Calculated properties

r2SCAN on PBEsol geometries gives phosphorus atoms randomly occupying silicon lattice sites in TiSi2 (space group #70) (2.9 defects per 100 lattice sites, i.e. 4% of the Si sublattice) a N(EF) of 0.33 states/(eV atom).